First-principles data

(10-10) Hf2AlB6 surface [P6/mmm], 18.5 Å thick film / GGA-PBEsol / calculated band gap E_g 0.00 eV
CoPt2Ni4 [P-1] / GGA-PBEsol / net magnetic moment μ 0.73 μB per atom
(010) TiNiCu2 surface [P2_1/m], 7.5 Å thick film / HSE / calculated band gap E_g 0.00 eV
Pb7S2Se2Te3 [C2/m], neutral Te_Se, 42-atom cell, chemical potentials of the pure elements / PET-OMAD-S (machine-learned potential) / formation energy 0.40 eV
Nb6ON5 [I4/mmm] / r²SCAN (remark: doubtful: the cell and its end members may not have kept one structure) / alloy formation enthalpy from the Pm-3m parent compounds NbO and NbN -64.80 meV atom⁻¹
TiAl6 [C2/m], (100) surface, 4.7 Å film / HSE (remark: doubtful) / near-Fermi-level density of states (DOS, window half-width ≈ 0.2 eV) 0.384 states/eV per atom
ScHfIrPd [F-43m], neutral Hf_Pd, 32-atom supercell / r²SCAN / near-Fermi-level density of states (DOS, window half-width ≈ 0.4 eV) 0.736 states/eV per atom
α-copper(II) orthovanadate, P_O (site 2 of 4), substitution level 1/16 / GGA-PBEsol / near-Fermi-level density of states (DOS, window half-width ≈ 0.4 eV) 0.294 states/eV per atom / spin polarization P close to the Fermi level -26.84 % / net spin magnetisation per cell 2.147 μB / maximum atom-resolved spin moment 0.486 μB